Relaxed structures from a DFT study of Cd on B's site at the B core of the 30° Shockley partial in BAs (F-43m)

They can include metastable forms and reference structures, such as a clean host or a free molecule. Learned potentials proposed many of the starting structures, and made any amorphous part.

The defect in the dipole's cell (As288B287Cd, charge +1), relaxed in r2SCAN:
576
Lattice="18.0959 -16.6167 0.8433 17.1672 16.6167 -0.6945 0 0 13.5337" pbc="T T T"
As 10.559 7.943 -0.251
B 10.554 5.848 -0.225
As 22.316 7.94 -0.155
B 12.534 8.631 -0.159
B 24.256 8.638 -0.219
B 14.575 3.105 -0.057
B 20.437 3.111 -0.058
As 14.526 5.177 -0.112
As 20.393 5.18 -0.101
B 16.481 5.866 -0.093
B 22.332 5.877 -0.149
As 16.465 7.937 -0.103
B 18.42 8.625 -0.102
As 12.558 10.714 -0.133
As 18.428 10.696 -0.077
B 14.533 11.397 -0.078
B 20.379 11.383 -0.099
As 18.502 2.415 -0.026
As 14.589 13.473 -0.008
As 20.406 13.455 -0.042
B 16.559 14.168 0.009
As 16.654 -0.351 0.086
B 12.796 0.333 0.077
B 18.583 0.343 0.062
As 20.63 -3.111 0.233
B 22.555 -2.428 0.246
As 10.903 -0.385 0.152
B 10.935 -2.47 0.255
As 24.713 -5.854 0.398
B 9.049 -5.301 0.398
As 9.05 -3.281 0.395
As 7.089 -5.935 0.493
B 26.736 -5.228 0.575
B 5.178 -2.473 0.606
As 26.928 -3.188 0.731
As 5.228 -0.371 0.741
B 3.345 0.353 0.827
B 28.83 -2.409 0.871
As 34.78 -0.354 0.971
B 32.862 0.353 1.019
As 3.547 2.435 1.008
B 5.551 3.11 1.085
As 28.876 -0.311 1.167
As 5.594 5.188 1.162
B 29.117 3.184 1.287
As 29.139 5.234 1.316
B 7.579 5.849 1.328
B 25.249 5.914 1.432
As 25.237 7.962 1.443
B 9.585 8.612 1.434
As 9.647 2.366 1.501
As 27.187 2.515 1.469
As 11.565 5.167 1.503
As 23.319 5.196 1.524
As 13.521 7.941 1.548
As 21.427 2.42 1.631
B 11.607 3.089 1.567
B 23.351 3.125 1.566
As 17.467 5.175 1.607
B 13.53 5.863 1.562
B 19.413 5.866 1.592
As 19.395 7.933 1.583
B 15.485 8.628 1.587
B 21.34 8.622 1.55
As 15.502 10.704 1.614
As 21.342 10.685 1.572
B 17.463 11.394 1.627
As 8.093 -0.563 1.746
As 25.422 -0.324 1.734
B 21.523 0.346 1.714
As 15.57 2.413 1.66
B 17.514 3.105 1.654
As 17.509 13.468 1.69
B 19.463 14.164 1.677
B 17.753 -13.473 1.844
As 13.742 -0.36 1.803
As 19.586 -0.351 1.756
B 9.902 0.314 1.81
B 15.671 0.343 1.769
As 15.796 -14.172 1.852
As 17.797 -11.402 1.906
B 19.759 -10.713 1.926
B 15.86 -7.946 1.946
As 15.84 -5.878 1.936
B 17.783 -5.186 1.928
As 11.907 -3.142 1.949
As 17.719 -3.115 1.885
B 13.83 -2.432 1.887
B 19.647 -2.423 1.889
B 13.913 -10.698 1.955
As 13.915 -8.636 1.974
As 19.774 -8.639 1.952
B 21.739 -7.953 1.998
As 21.729 -5.875 1.98
B 11.941 -5.21 1.989
B 23.696 -5.183 2.05
As 23.668 -3.107 1.962
B 10.02 -7.979 2.073
As 10.012 -5.93 2.082
B 8.068 -2.569 2.077
B 25.649 -2.392 2.104
As 25.698 -8.67 2.154
B 6.117 -5.253 2.209
As 6.13 -3.201 2.248
B 27.18 0.559 2.159
As 27.712 -5.932 2.274
B 29.691 -5.215 2.407
B 6.347 0.317 2.411
As 29.795 -3.132 2.512
As 2.388 -0.359 2.502
B 31.763 -2.446 2.56
B 0.471 0.351 2.55
As 31.919 -0.355 2.703
B 30.041 0.351 2.778
As 6.555 2.385 2.77
As 30.087 2.454 2.921
B 28.167 5.923 3.027
B 8.577 3.026 3.098
B 26.208 3.283 3.117
As 8.579 5.134 3.066
As 26.206 5.289 3.118
As 10.566 7.922 3.146
B 10.56 5.835 3.17
B 22.338 5.874 3.23
As 22.319 7.938 3.225
B 12.537 8.624 3.234
B 24.263 8.63 3.163
As 12.617 2.401 3.308
As 24.326 2.454 3.253
B 14.569 3.102 3.328
B 20.444 3.108 3.324
As 14.524 5.174 3.273
As 20.399 5.178 3.279
B 16.479 5.865 3.291
As 16.466 7.937 3.28
B 18.42 8.626 3.28
As 12.563 10.707 3.262
As 18.432 10.698 3.305
B 14.536 11.395 3.316
B 20.385 11.388 3.283
As 20.422 13.46 3.337
As 22.474 -0.342 3.44
B 18.605 0.345 3.44
B 24.36 0.36 3.361
As 18.508 2.415 3.355
As 14.604 13.472 3.394
B 16.564 14.168 3.407
As 18.705 -14.174 3.524
As 16.672 -0.35 3.465
B 12.736 0.333 3.482
B 14.853 -13.462 3.571
B 20.68 -13.476 3.55
As 14.881 -11.394 3.626
As 20.733 -11.403 3.619
B 16.83 -10.705 3.608
As 16.839 -8.635 3.633
B 18.793 -7.946 3.639
As 18.777 -5.875 3.626
B 14.861 -5.189 3.627
B 20.731 -5.186 3.65
As 14.811 -3.121 3.583
As 20.683 -3.114 3.587
B 10.92 -2.458 3.642
B 16.74 -2.422 3.559
B 22.637 -2.412 3.605
As 10.805 -0.392 3.556
B 22.709 -10.724 3.684
As 11.001 -8.649 3.739
As 22.731 -8.641 3.706
B 12.94 -7.95 3.677
As 12.925 -5.889 3.67
B 24.707 -7.957 3.808
As 24.714 -5.861 3.776
B 9.024 -5.237 3.787
As 9.011 -3.17 3.787
As 7.087 -5.931 3.877
B 26.696 -5.156 3.883
As 26.714 -3.045 3.86
B 5.208 -2.477 3.986
B 27.233 0.56 3.986
As 5.344 -0.39 4.099
B 28.759 -2.393 4.154
B 3.417 0.344 4.182
As 34.761 -0.353 4.383
As 28.996 -0.317 4.415
B 32.841 0.356 4.433
As 3.562 2.43 4.383
B 5.559 3.106 4.457
As 5.599 5.188 4.54
B 29.136 3.195 4.635
As 27.215 2.516 4.697
As 29.145 5.241 4.688
B 7.583 5.852 4.709
B 25.246 5.92 4.838
As 25.236 7.966 4.842
B 9.57 8.653 4.794
As 9.621 2.355 4.893
B 23.348 3.133 4.946
As 11.562 5.156 4.892
As 23.315 5.2 4.914
B 13.528 5.856 4.949
As 13.523 7.934 4.934
B 21.338 8.623 4.93
As 25.523 -0.281 4.988
As 15.573 2.414 5.039
As 21.425 2.423 5.021
B 11.595 3.077 4.957
B 17.514 3.107 5.034
As 17.467 5.176 4.988
B 19.413 5.866 4.972
As 19.394 7.933 4.964
B 15.488 8.624 4.972
As 15.508 10.698 4.998
As 21.339 10.683 4.955
B 17.47 11.392 5.011
B 15.68 0.344 5.137
B 21.508 0.349 5.12
As 17.525 13.466 5.071
B 19.477 14.163 5.057
As 15.792 -14.169 5.243
B 17.75 -13.47 5.233
As 13.758 -0.36 5.166
As 19.582 -0.348 5.155
B 9.795 0.301 5.248
As 17.797 -11.398 5.291
B 13.917 -10.693 5.333
B 19.759 -10.708 5.311
As 19.777 -8.633 5.336
B 15.863 -7.942 5.329
As 15.844 -5.875 5.318
B 17.789 -5.184 5.308
As 11.907 -3.143 5.325
As 17.74 -3.113 5.257
As 23.676 -3.081 5.346
B 13.827 -2.431 5.263
B 19.685 -2.42 5.255
As 13.919 -8.632 5.356
B 10.02 -7.979 5.444
B 21.743 -7.946 5.381
As 10.013 -5.931 5.445
As 21.737 -5.865 5.362
B 11.942 -5.21 5.366
B 23.705 -5.166 5.426
B 25.64 -2.341 5.41
As 25.696 -8.664 5.534
B 8.042 -2.562 5.545
As 27.683 -5.861 5.62
B 6.112 -5.258 5.597
As 6.116 -3.209 5.648
B 29.667 -5.19 5.781
As 29.714 -3.102 5.858
B 31.712 -2.431 5.925
As 8.034 -0.558 5.911
As 2.422 -0.359 5.863
B 6.234 0.336 5.852
B 0.505 0.354 5.916
As 31.82 -0.338 6.109
B 29.87 0.389 6.191
As 6.53 2.398 6.165
As 30.039 2.472 6.307
B 28.173 5.916 6.407
B 8.567 3.034 6.486
B 26.265 3.133 6.48
As 8.573 5.14 6.451
As 26.239 5.212 6.489
B 10.553 5.848 6.546
As 10.558 7.948 6.514
B 24.255 8.641 6.545
As 24.343 2.457 6.621
B 22.327 5.89 6.606
As 22.313 7.946 6.606
B 12.533 8.632 6.609
As 12.556 10.717 6.63
B 24.503 0.395 6.703
As 12.628 2.401 6.688
As 18.5 2.416 6.736
B 14.576 3.105 6.711
B 20.433 3.114 6.702
As 14.528 5.176 6.657
As 20.392 5.182 6.661
B 16.483 5.865 6.675
As 16.468 7.936 6.665
B 18.422 8.625 6.665
As 18.431 10.695 6.691
B 14.534 11.399 6.689
B 20.381 11.383 6.669
As 14.598 13.474 6.749
As 20.41 13.455 6.727
As 16.653 -0.351 6.849
As 22.551 -0.332 6.803
B 12.796 0.333 6.845
B 18.581 0.346 6.823
B 16.567 14.171 6.773
As 18.718 -14.173 6.903
B 20.69 -13.477 6.928
B 16.738 -2.422 6.93
As 10.903 -0.385 6.919
B 14.831 -13.466 6.956
As 14.874 -11.394 7.009
As 20.737 -11.403 6.999
B 16.827 -10.706 6.992
As 16.839 -8.634 7.016
B 18.794 -7.944 7.022
As 18.78 -5.871 7.008
B 14.858 -5.188 7.008
B 20.737 -5.179 7.031
As 14.808 -3.12 6.959
As 20.689 -3.105 6.968
B 10.934 -2.47 7.022
B 22.647 -2.401 6.989
B 22.713 -10.725 7.064
As 10.996 -8.646 7.121
As 22.733 -8.639 7.089
B 12.938 -7.95 7.06
As 12.92 -5.888 7.052
B 24.707 -7.95 7.19
As 24.708 -5.85 7.157
B 9.049 -5.3 7.164
As 9.05 -3.28 7.162
As 26.696 -3.009 7.178
As 7.089 -5.933 7.26
B 26.682 -5.127 7.258
B 5.18 -2.472 7.374
B 28.726 -2.366 7.544
As 5.229 -0.37 7.509
B 3.347 0.354 7.595
As 34.784 -0.352 7.738
B 32.867 0.359 7.783
As 3.549 2.437 7.775
As 28.872 -0.282 7.911
B 5.553 3.113 7.852
As 5.595 5.192 7.928
B 29.121 3.198 8.047
As 29.142 5.244 8.079
B 7.58 5.856 8.095
As 27.185 2.55 8.213
B 25.247 5.923 8.191
As 25.237 7.969 8.207
B 9.567 8.656 8.174
As 9.647 2.366 8.269
B 11.607 3.09 8.335
B 23.336 3.169 8.298
As 11.565 5.17 8.27
As 23.31 5.222 8.279
B 13.53 5.865 8.33
As 13.52 7.944 8.315
B 21.341 8.623 8.316
As 21.343 10.685 8.34
As 15.571 2.413 8.427
As 21.421 2.432 8.39
B 17.515 3.106 8.42
As 17.468 5.175 8.374
B 19.414 5.867 8.358
As 19.396 7.933 8.35
B 15.486 8.629 8.353
As 15.501 10.705 8.38
B 17.464 11.394 8.393
B 19.464 14.164 8.445
As 8.094 -0.563 8.514
As 19.581 -0.345 8.514
As 25.404 -0.26 8.468
B 15.671 0.343 8.534
B 21.512 0.358 8.473
As 17.508 13.468 8.456
As 15.799 -14.167 8.616
B 17.755 -13.47 8.609
As 17.724 -3.113 8.628
B 19.655 -2.418 8.618
As 13.743 -0.361 8.569
B 9.903 0.314 8.577
As 17.799 -11.399 8.672
B 13.916 -10.692 8.719
B 19.761 -10.71 8.692
As 13.918 -8.631 8.739
As 19.776 -8.635 8.718
B 15.862 -7.943 8.711
As 15.843 -5.876 8.699
As 21.731 -5.867 8.745
B 17.786 -5.184 8.687
As 11.908 -3.141 8.715
As 23.656 -3.084 8.737
B 13.831 -2.432 8.651
B 10.021 -7.976 8.838
B 21.742 -7.946 8.764
As 10.013 -5.927 8.848
B 11.942 -5.208 8.755
B 23.696 -5.164 8.81
B 8.069 -2.569 8.845
B 25.613 -2.327 8.764
As 25.693 -8.657 8.917
B 27.183 0.608 8.881
As 27.687 -5.854 8.988
B 6.118 -5.253 8.977
As 6.131 -3.201 9.016
B 29.676 -5.189 9.157
As 29.76 -3.106 9.205
B 6.348 0.318 9.178
B 31.751 -2.433 9.29
As 2.389 -0.359 9.269
B 0.472 0.352 9.317
As 31.918 -0.349 9.46
B 30.04 0.361 9.535
As 6.556 2.387 9.537
As 30.09 2.467 9.681
As 8.578 5.14 9.831
B 28.171 5.931 9.793
B 8.577 3.03 9.864
B 26.205 3.304 9.869
As 26.207 5.309 9.88
B 10.555 5.851 9.926
As 10.557 7.951 9.897
B 24.264 8.629 9.931
As 24.297 2.532 9.975
As 14.524 5.175 10.04
As 20.398 5.181 10.047
B 22.338 5.879 9.996
As 16.466 7.937 10.047
As 22.319 7.941 9.995
B 12.531 8.637 9.992
B 18.421 8.626 10.047
As 12.553 10.723 10.018
B 24.303 0.463 10.053
As 12.618 2.401 10.074
As 18.508 2.416 10.121
B 14.571 3.103 10.095
B 20.443 3.113 10.088
B 16.48 5.865 10.058
As 18.431 10.698 10.072
B 14.529 11.401 10.075
B 20.384 11.386 10.05
As 14.582 13.477 10.145
As 20.421 13.46 10.105
As 16.672 -0.35 10.23
As 22.45 -0.325 10.199
B 12.737 0.333 10.248
B 18.603 0.346 10.204
B 16.552 14.17 10.166
As 18.705 -14.174 10.291
B 14.856 -13.458 10.334
B 20.68 -13.476 10.317
As 14.817 -3.12 10.345
As 20.632 -3.109 10.326
B 16.748 -2.421 10.316
B 22.554 -2.408 10.345
As 10.806 -0.392 10.323
As 14.883 -11.39 10.39
As 20.732 -11.403 10.385
B 16.831 -10.705 10.374
B 22.71 -10.721 10.45
As 16.838 -8.635 10.398
B 12.944 -7.947 10.443
B 18.79 -7.949 10.405
As 12.927 -5.886 10.435
As 18.771 -5.877 10.391
B 14.864 -5.188 10.392
B 20.722 -5.187 10.413
As 26.852 -3.033 10.37
B 10.922 -2.458 10.409
As 11.003 -8.643 10.505
As 22.728 -8.637 10.474
As 24.701 -5.836 10.542
B 24.705 -7.941 10.575
As 7.088 -5.93 10.645
B 9.026 -5.237 10.554
B 26.685 -5.117 10.648
As 9.013 -3.17 10.555
B 27.267 0.646 10.683
B 5.208 -2.477 10.754
B 28.793 -2.376 10.89
As 5.344 -0.39 10.866
B 3.417 0.344 10.949
As 34.757 -0.353 11.147
As 28.988 -0.296 11.17
B 32.834 0.354 11.197
As 3.561 2.431 11.15
B 5.559 3.107 11.224
As 5.599 5.19 11.306
B 29.159 3.219 11.402
As 27.236 2.578 11.456
As 29.154 5.258 11.455
B 7.583 5.856 11.475
As 25.505 0.029 11.584
B 25.248 5.916 11.61
As 25.237 7.966 11.612
B 9.569 8.662 11.556
As 9.621 2.356 11.658
B 11.594 3.081 11.719
B 23.345 3.134 11.714
As 11.559 5.163 11.653
As 23.314 5.205 11.685
B 13.527 5.861 11.712
B 19.414 5.866 11.741
As 13.519 7.94 11.697
As 19.394 7.933 11.733
B 15.485 8.627 11.735
B 21.339 8.62 11.7
As 21.339 10.682 11.725
As 15.574 2.413 11.807
As 21.42 2.427 11.789
B 17.517 3.106 11.802
As 17.468 5.176 11.756
As 15.503 10.702 11.762
B 17.465 11.392 11.775
As 17.513 13.466 11.835
B 19.469 14.163 11.822
As 13.76 -0.36 11.934
As 19.574 -0.347 11.922
B 15.682 0.342 11.904
B 21.498 0.355 11.886
As 15.787 -14.171 12.009
B 17.746 -13.475 12
As 17.731 -3.113 12.025
B 13.834 -2.432 12.03
B 19.668 -2.42 12.023
B 9.795 0.301 12.014
As 17.791 -11.405 12.058
B 13.925 -10.685 12.1
B 19.751 -10.72 12.078
As 19.763 -8.65 12.103
As 13.921 -8.627 12.124
B 15.865 -7.941 12.096
As 15.843 -5.874 12.085
As 21.704 -5.906 12.132
B 11.944 -5.21 12.133
B 17.787 -5.184 12.076
As 23.408 -3.152 12.089
As 11.912 -3.143 12.092
B 10.022 -7.98 12.212
B 21.719 -7.973 12.15
As 10.015 -5.931 12.213
B 23.646 -5.205 12.195
As 25.696 -8.656 12.299
B 8.042 -2.562 12.311
As 27.688 -5.851 12.392
B 6.112 -5.259 12.365
As 6.116 -3.209 12.415
Cd 25.671 -2.274 12.417
B 29.671 -5.188 12.547
As 29.718 -3.104 12.629
As 2.419 -0.36 12.629
B 6.233 0.336 12.618
B 31.708 -2.433 12.69
As 8.034 -0.558 12.677
B 0.502 0.352 12.682
As 31.813 -0.34 12.875
As 6.529 2.398 12.931
B 29.858 0.38 12.963
As 30.035 2.468 13.078
As 8.573 5.14 13.216
B 28.175 5.913 13.178
B 8.566 3.034 13.251
B 26.273 3.119 13.26
As 26.24 5.207 13.265
As 24.345 2.45 13.394
B 24.503 0.361 13.473
As 12.627 2.403 13.453
As 22.538 -0.35 13.562
As 18.714 -14.175 13.67
B 14.829 -13.471 13.725
B 20.687 -13.479 13.695
As 14.81 -3.12 13.731
B 16.742 -2.423 13.706
As 14.871 -11.398 13.778
As 20.735 -11.406 13.766
B 16.824 -10.711 13.76
B 22.712 -10.729 13.833
As 16.834 -8.639 13.784
B 12.939 -7.952 13.828
B 18.787 -7.952 13.791
As 12.92 -5.888 13.821
As 18.769 -5.879 13.779
B 14.858 -5.189 13.777
B 20.72 -5.19 13.805
As 10.996 -8.647 13.89
As 22.729 -8.645 13.856
B 24.706 -7.953 13.958
